Crystal	System	Method	Remark	Result
an isolated pair of neutral Mo and Ru atoms	lowest electronic state found, the interaction energy over the bare nuclei's repulsion	scalar-relativistic r²SCAN	not checked against measurements	screening function at an interatomic distance of 0.3 Å 0.123; screening function at an interatomic distance of 0.35 Å 0.0982; screening function at an interatomic distance of 0.4 Å 0.0787; screening function at an interatomic distance of 0.45 Å 0.0622; screening function at an interatomic distance of 0.5 Å 0.0501; screening function at an interatomic distance of 0.6 Å 0.0341
potassium–krypton neutral-atom pair in isolation	state: lowest found, ratio: interaction energy / unscreened nuclear repulsion energy	scalar-relativistic r²SCAN	not checked against measurements	screening function at an interatomic distance of 3.25 Å 3.22e-05; screening function at an interatomic distance of 3.5 Å 1.86e-05
nitrogen–titanium neutral-atom pair in isolation	state: lowest found, ratio: interaction energy / unscreened nuclear repulsion energy	scalar-relativistic r²SCAN	not checked against measurements; r2SCAN's free Ti atom has a configuration that isn't the lowest in CCSD(T)	screening function at an interatomic distance of 0.7 Å 0.0361; screening function at an interatomic distance of 0.8 Å 0.0222; screening function at an interatomic distance of 0.9 Å 0.0132; screening function at an interatomic distance of 1 Å 0.00722; screening function at an interatomic distance of 1.1 Å 0.00326; screening function at an interatomic distance of 1.2 Å 0.000522
an isolated pair of neutral Ga and Y atoms	lowest electronic state found, the interaction energy over the bare nuclei's repulsion	scalar-relativistic r²SCAN	not checked against measurements	screening function at an interatomic distance of 1.3 Å 0.00300; screening function at an interatomic distance of 1.4 Å 0.00215; screening function at an interatomic distance of 1.5 Å 0.00153; screening function at an interatomic distance of 1.6 Å 0.00109; screening function at an interatomic distance of 1.8 Å 0.000523; screening function at an interatomic distance of 2 Å 0.000184
an isolated pair of neutral Ge and Cs atoms	lowest electronic state found, the interaction energy over the bare nuclei's repulsion	scalar-relativistic r²SCAN	not checked against measurements	screening function at an interatomic distance of 0.3 Å 0.122; screening function at an interatomic distance of 0.35 Å 0.0967; screening function at an interatomic distance of 0.4 Å 0.0771; screening function at an interatomic distance of 0.45 Å 0.0610; screening function at an interatomic distance of 0.5 Å 0.0491; screening function at an interatomic distance of 0.6 Å 0.0334
vanadium–palladium neutral-atom pair in isolation	state: lowest found, ratio: interaction energy / unscreened nuclear repulsion energy	scalar-relativistic r²SCAN	not checked against measurements; r2SCAN's free V atom has a configuration that isn't the lowest in CCSD(T)	screening function at an interatomic distance of 0.9 Å 0.0109; screening function at an interatomic distance of 1 Å 0.00739; screening function at an interatomic distance of 1.1 Å 0.00495; screening function at an interatomic distance of 1.2 Å 0.00325; screening function at an interatomic distance of 1.3 Å 0.00206; screening function at an interatomic distance of 1.4 Å 0.00125
tellurium–bismuth neutral-atom pair in isolation	state: lowest found, ratio: interaction energy / unscreened nuclear repulsion energy	scalar-relativistic r²SCAN	not checked against measurements	screening function at an interatomic distance of 0.4 Å 0.0593; screening function at an interatomic distance of 0.45 Å 0.0470; screening function at an interatomic distance of 0.5 Å 0.0381; screening function at an interatomic distance of 0.6 Å 0.0258; screening function at an interatomic distance of 0.7 Å 0.0176; screening function at an interatomic distance of 0.8 Å 0.0123
platinum–mercury neutral-atom pair in isolation	state: lowest found, ratio: interaction energy / unscreened nuclear repulsion energy	scalar-relativistic r²SCAN	not checked against measurements	screening function at an interatomic distance of 0.45 Å 0.0408; screening function at an interatomic distance of 0.5 Å 0.0315; screening function at an interatomic distance of 0.6 Å 0.0196; screening function at an interatomic distance of 0.7 Å 0.0128; screening function at an interatomic distance of 0.8 Å 0.00855; screening function at an interatomic distance of 0.9 Å 0.00581
hydrogen–arsenic neutral-atom pair in isolation	state: lowest found, ratio: interaction energy / unscreened nuclear repulsion energy	scalar-relativistic r²SCAN	not checked against measurements	screening function at an interatomic distance of 0.6 Å 0.0577; screening function at an interatomic distance of 0.7 Å 0.0394; screening function at an interatomic distance of 0.8 Å 0.0252; screening function at an interatomic distance of 0.9 Å 0.0145; screening function at an interatomic distance of 1 Å 0.00644; screening function at an interatomic distance of 1.1 Å 0.000599
strontium–lutetium neutral-atom pair in isolation	state: lowest found, ratio: interaction energy / unscreened nuclear repulsion energy	scalar-relativistic r²SCAN	not checked against measurements	screening function at an interatomic distance of 2.4 Å 7.23e-05; screening function at an interatomic distance of 2.6 Å 2.28e-05; screening function at an interatomic distance of 2.8 Å -1.07e-05; screening function at an interatomic distance of 3 Å -2.99e-05
an isolated pair of neutral Ni and Hg atoms	lowest electronic state found, the interaction energy over the bare nuclei's repulsion	scalar-relativistic r²SCAN	not checked against measurements	screening function at an interatomic distance of 0.35 Å 0.0857; screening function at an interatomic distance of 0.4 Å 0.0667; screening function at an interatomic distance of 0.45 Å 0.0529; screening function at an interatomic distance of 0.5 Å 0.0424; screening function at an interatomic distance of 0.6 Å 0.0269; screening function at an interatomic distance of 0.7 Å 0.0173
neon–arsenic neutral-atom pair in isolation	state: lowest found, ratio: interaction energy / unscreened nuclear repulsion energy	scalar-relativistic r²SCAN	not checked against measurements	screening function at an interatomic distance of 1.6 Å 0.00165; screening function at an interatomic distance of 1.8 Å 0.00117; screening function at an interatomic distance of 2 Å 0.000754; screening function at an interatomic distance of 2.2 Å 0.000442; screening function at an interatomic distance of 2.4 Å 0.000252; screening function at an interatomic distance of 2.6 Å 0.000139